Crystal; Space group; System; Functional; Remark; Result
α-Sc (0001); -; 5.1 Å thick; PET-OMat-S (machine-learned potential); -; surface energy 1.05 J/m^2
Li3Ag3Sn2; Pmm2, #25; -; r²SCAN+SOC; -; density of states within about 0.4 eV of the Fermi energy 0.258 states/eV per atom
Na2BiSbO4 (100); C2, #5; 14.7 Å thick; PBE; -; surface energy 0.41 J/m^2
Ni2AgSn; Fm-3m; (110) surface, 6.5 Å film; PBEsol; -; "average nearest-neighbor distance 2.582 angstrom; film thickness measured between the outermost atomic centers 4.500 angstrom; shortest nearest-neighbor distance 2.516 angstrom"
Li8SeS3O16; P1, #1; -; r²SCAN+rVV10; doubtful: it includes the strain energy of another functional's geometry; mixing enthalpy with respect to P21/c Li2SO4 and P21/c Li2SeO4 1.883 meV/atom
W4S7Te; P3m1, #156; substitutional phosphorus impurity at the sulfur site (site 2 of 7), sublattice concentration 1/21; PBE+D3(BJ); doubtful; "net spin magnetic moment per cell 0.123 Bohr magnetons; largest on-site spin moment 0.015 Bohr magnetons"
rhombohedral In2O3; -; substitutional zinc impurity at the indium site, sublattice concentration 1/12; PBEsol0; -; "calculated energy of the lowest unoccupied state relative to the highest occupied state 0.000 eV; net spin magnetic moment per cell 1 Bohr magnetons; largest on-site spin moment 0.168 Bohr magnetons"
Al5InAs6 (010); Cm, #8; 18.3 Å thick; HSE06; -; ionization energy 5.69 eV
BiSb3Se2Te4 (010); Cm, #8; 4.2 Å thick; r²SCAN+D4; -; ionization energy 4.99 eV
LaAl2GaO6; R3, #146; -; MACE-MPA-0 (machine-learned potential); -; atomic volume 10.7 Å3/atom
rock-salt TiN; -; substitutional tin impurity at the titanium site, sublattice concentration 1/16; PBE; -; "cell length a 4.281 angstrom; average distance from the dopant site to its 6 nearest neighbors 2.165 angstrom; volume change per atom 2.415 %"
CdI2-type MgI2; -; 2D sheet, N = 3 layers; r²SCAN+D3(BJ); -; "average nearest-neighbor distance 2.922 angstrom; height difference Δz between the highest and lowest atoms 17.11 angstrom; average interlayer distance d 6.886 angstrom"
wurtzite AlP; P63mc; -; PBEsol; -; atomic volume 20.5 Å3/atom
GaAl4As4P; I-4, #82; -; SevenNet-l3i5+D3(BJ) (machine-learned potential); -; atomic volume 22.2 Å3/atom
InS; R3m; neutral In vacancy (site 1 of 2), 28-atom cell; PBE+D3(BJ); -; "mean outward relaxation of the nearest neighbours around the defect 0.282 angstrom; largest host-atom relaxation distance 1.577 angstrom"
full-Heusler MnCo2Si (110); -; 5.9 Å thick; PBEsol; -; "density of states within about 0.2 eV of the Fermi energy 0.845 states/eV per atom; spin polarization near the Fermi level 13.57 %; largest on-site spin moment 3.213 Bohr magnetons"